Crystal & Case & Theory & Remark & ΔE$_f$ per adsorbate at 6.6 nm^-2 vs. H$_2$O(g) and H$_2$(g), mean [eV] \\
\hline
OH adlayer on the Si-terminated C54 TiSi$_2$(111) surface & slab cell with a surface area of 1.36 nm² & RPBE//rev-vdW-DF2 & not checked against measurements; the surface itself rearranges & -0.70 \\